Formula & Symmetry & Case & Functional & Result \\
\hline
Ti3C2Sb2 & R-3m & - & r²SCAN & shear modulus μ 43 GPa; Young's modulus E 106 GPa \\
NiAcGe & P4/nmm & (0 0 1) facet, ISPIN = 1 & PBEsol & surface energy per unit area 0.4 J/m2 \\
InNiPr & P-62m & (11-21) facet & RPBE & O adsorption energy (RPBE) -1.37 eV; N adsorption energy (RPBE) -0.61 eV; RPBE adsorption energy difference E_ads(N) − E_ads(O) 0.77 eV \\
TiZr2Hf2C4N & C2/m & - & r²SCAN & formation energy from the elements -1.2 eV atom⁻¹ \\